Simulation summary

Compound  Space group  Case  Method  Remark  Result  measured
hcp Cu  P6_3/mmc  at a pressure of 3 GPa  DFT (PBE)  -  DOS near E_F (about ±0.2 eV) 0.330 states/eV per atom  -
Ga3PAs2  P3m1  ε_biax = +1.5% in the (0001) plane, all other strains zero  r2SCAN meta-GGA  -  calculated minimum vertical band gap 0.822 eV  -
AlGaB2N4  Amm2  +1% uniaxial strain along [001]  DFT (PBEsol)  -  conduction-band effective mass 0.48 m_e  -
TiMoAl4  Amm2  (010) plane strained biaxially by -2%  DFT (PBEsol)  -  maximum distance from Al to its first-shell neighbors 2.849 Å; perpendicular strain ε_⊥ along the (010) normal 2.462 %  -
SnSi3O8  C2  +1% biaxial strain in the (001) plane  rigid-ion Morse (force field)  -  volume 15.1 A^3/atom  -
AgHgBiS3  Cc  -  DFT (PBEsol)  -  volume 22.5 A^3/atom  -
PdNiSi2  P4mm  -  DFT-LDA  -  formation energy -0.52 eV per atom  -
SrCdOsO4  I4mm  -  DFT (PBE)  -  calculated electronic band gap 0.00 eV  -
HfTi3O8  Pm  -  DFT (PBE)  -  a-axis lattice constant 6.092 Å; b 3.836 Å; length of lattice vector c 9.203 Å; calculated density 3.476 g/cm3; average distance from each atom to its closest neighbor 1.869 Å; β angle of the conventional unit cell 90.75 °  -
Pb2TeSeO6  Pm  -1% uniaxial strain along [010]  SevenNet-l3i5 (machine-learned potential)  -  volume 17.5 A^3/atom  -
Li2MnFeO4  P2  +1.5% axial strain in the [010] direction  DFT (PBEsol)  -  calculated electronic band gap 0.00 eV  -
Al4PAs2Sb  Pm  -  DFT (PBEsol)  -  minimum distance from P to its nearest neighbors 2.359 Å; maximum distance from P to its first-shell neighbors 2.408 Å  -
FeNi3Si2  P-3m1  at a pressure of 12 GPa  WC  -  DOS near E_F (about ±0.2 eV) 0.570 states/eV per atom; spin polarisation of the electronic states near the Fermi level -14.88 %; highest spin magnetic moment among all atomic sites 0.629 μ_B  -
zinc-blende AlP  F-43m  -  DFT (PBEsol)  -  static dielectric constant 10.5  static permittivity 9.8 (zincblende)
TaZnB4  Pmmm  -  DFT (PBEsol)  -  DOS(E_F) 0.182 states/eV per atom  -
ZrTe2  P-3m1  -  DFT-LDA  -  DOS near E_F (about ±0.2 eV) 0.335 states/eV per atom; Fermi-surface average of v_F 5.579 10⁵ m/s; direction-averaged Drude plasma frequency 3.139 eV; ab-plane unscreened plasma frequency 3.518 eV; intraband plasma energy for polarisation parallel to the c axis 2.192 eV; mean ρ_0 × λ over crystal directions 28.48 10⁻¹⁶ Ω m²  -
Pb3SiGe4  P3m1  at the lattice parameters of Sn3SiGe4  PBEsol+D3(BJ)  -  DOS near E_F (about ±0.2 eV) 0.133 states/eV per atom  -
Ag5CuSb2  Pmm2  -  PET-MAD-S 1.6 (machine-learned potential)  -  shear modulus (VRH average) 16.43 GPa; aggregate Young's modulus Y (VRH) 46.38 GPa  -
Ti4C3  R-3m  ε_biax = +3% in the (10-10) plane, all other strains zero  DFT (PBEsol)  doubtful  total energy per atom referenced to zero strain 24.93 meV per atom  -
YMn4Ga8  I4/mmm  -  DFT (PBE)  -  highest spin magnetic moment among all atomic sites 2.290 μ_B  -
TiCl4  P2/c  -  PBE+D3(BJ)  doubtful  hole effective mass m_h* harmonically averaged over directions 1.315 m_e  -
ordered Ge0.625Si0.375  P3m1  at a pressure of 1.5 GPa  DFT (PBEsol)  -  calculated electronic band gap 0.30 eV  -
ilmenite CdSnO3  R-3  -  PET-OMat-S (machine-learned potential)  -  volume 13.6 A^3/atom  -
CsHSO4  P21/c  -  HSE06@PBE  -  calculated minimum vertical band gap 7.197 eV  -